[ωB97X-D3(BJ)] gaseous SiHCl2OC(CF3)(CHC(CF3)(O)): permanent electric dipole moment (μ) = 0.62 D
[ωB97M-V//r²SCAN+rVV10] acetic acid adsorbed on Si(111), with one OH on each top Si atom, undissociated, 0.87 molecules/nm² (remark: not checked against measurements; an idealized termination): adsorption energy, defined as E(adsorbate/surface) − E(surface) − E(free adsorbate) = -0.77 eV
[r²SCAN+rVV10] an adatom of Cl on the Se face on free-standing monolayer WSSe (Janus 2H) (remark: not checked against measurements): defect formation energy in the neutral charge state, with the chemical potential set by Cl2 gas = 0.36 eV
[RPBE on r²SCAN geometries] MgO(100) surface without adsorbates, one impact of a neutral 15 eV Ar atom, incident along the normal, on a line that passes 1.09 Å from O at the top and 1.11 Å from Mg at the top, slab at 0 K, at the moment of the greatest force on the projectile (remark: not checked against measurements; one trajectory, not a mean): potential energy relative to the slab at rest and the projectile at infinity = 8.46 eV
[rev-vdW-DF2] bilayer of GaSe-type GaInS2 (S-In-Ga-S from the bottom) on SnSe2 midway between AbC AccA and AbC BaaB stacking, stacking written from the bottom layer up, anion sites capitalized, lattice mismatch fully accommodated by strain (remark: not checked against measurements; sensitive to the choice of valence shells): energy relative to AbC AccA stacking = 17.01 meV per unit cell, interlayer distance between facing atomic planes = 3.150 angstrom
[B2GP-PLYP-D3(BJ)//ωB97X-D3(BJ)] gas-phase dissociative ionization e⁻ + Ru(vtms)(CO)4 → Ru(vtms)(CO)3 + CO⁺ + 2 e⁻, vtms: vinyltrimethylsilane (remark: not checked against measurements): thermochemical threshold E_th(0 K) = 15.38 eV
[r2SCAN] a regular As-As bond near the interface of Al2O3 on As-terminated GaAs(001), 1.0 Å into the GaAs from interface 1, the upper As-terminated (001) face of GaAs against Al2O3, total charge +1, reaction: among the atoms of As-H-As, a step that breaks As-As and As-H and forms As-As and As-H (remark: one path at one site in one model; not checked against measurements): reaction energy = -0.28 eV
[RPBE//r²SCAN+rVV10] otherwise adsorbate-free GaAs(110) surface, reaction H* + H* → H2(g) (recombinative desorption) at two bonded surface atoms (Al-H and As-H), 1.35 nm² slab cell (remark: not checked against measurements): net reaction energy to the desorbed, separated products = 0.00 eV, E_rxn, adsorbed final state, no desorption = 0.07 eV, desorption energy of the gaseous product = -0.07 eV